Simulation summary

CH3NHC on the (110) surface of molybdenum
functional: rev-vdW-DF2
shortest C–Mo bond length between adsorbate and surface: 2.04 Å
shortest N–Mo bond length between adsorbate and surface: 2.31 Å
max. C-N bond length (adsorbate): 1.47 Å
intra-adsorbate N–H bond length: 1.02 Å
intra-adsorbate C–H bond length: 1.10 Å